Computed values

Task: estimate the HSE06 ΔSCF on r2SCAN geometries result for a P-site vacancy complexed with a substitutional Sn impurity at the In site in zinc-blende InP (charge +2, atom: In with 3 P at 2.50 to 2.51 Å, 2.9 Å from the defect) (remark: such values missed their lab check, which had only other elements; one k-point can split like atoms by about 0.3 eV).
Answer: EB(In 3d) − EB(In 3d, perfect crystal) 1.02 eV

Task: estimate the r2SCAN ΔSCF result for an In atom (neighbours O at 2.03, 2.24, 2.28, 2.33 and 2.33 Å; H at 1.86 Å; nearest metal Ga at 3.15 Å; 1.86 Å from the defect) at interstitial H (charge -1; as H on metal; nearest metals In at 1.9 Å, In at 1.9 Å, Ga at 3.2 Å, Ga at 3.3 Å and Ga at 3.3 Å) in amorphous In-Ga-Zn oxide (In:Ga:Zn = 3:1:1) (remark: not checked against measurements; a learned potential made the glass; usually not the lowest form at this charge; without the cell's charged background, about 0.2 eV higher per unit of positive charge).
Answer: In 3d core-level binding energy shift relative to the In average in the defect-free film 0.03 eV

Task: estimate the LAK ΔSCF on r2SCAN geometries result for an In atom (neighbours O at 2.09, 2.11, 2.13 and 2.14 Å; nearest metal Zn at 3.11 Å; 2.34 Å from the defect) at an O vacancy (charge +2; the missing O was bonded to 1 In, 1 Ga and 1 Zn; nearest metals In at 2.3 Å, Zn at 2.7 Å, Zn at 2.7 Å, Ga at 3.2 Å and Ga at 3.4 Å) in a-InGaZnO (In:Ga:Zn = 4:2:3) (remark: not checked against measurements; a learned potential made the glass; includes a lasting rearrangement of the glass; without the cell's charged background, about 0.2 eV higher per unit of positive charge).
Answer: In 3d core-level binding energy shift relative to the In average in the defect-free film 0.66 eV

Task: estimate the LAK ΔSCF on r2SCAN geometries result for an In atom (neighbours O at 2.10, 2.20, 2.20, 2.20 and 2.39 Å; H at 1.89 Å; nearest metal In at 3.04 Å; 1.89 Å from the defect) at an O vacancy holding one H (charge +1; as H on metal; the missing O was bonded to 3 In and 1 Ga; nearest metals In at 2.1 Å, In at 2.1 Å, Ga at 2.4 Å, In at 2.6 Å and In at 3.6 Å) in In-Ga-O in the amorphous phase (In:Ga at. ratio 3:1) (remark: not checked against measurements; a learned potential made the glass; without the cell's charged background, about 0.2 eV higher per unit of positive charge).
Answer: In 3d core-level binding energy shift relative to the In average in the defect-free film 0.34 eV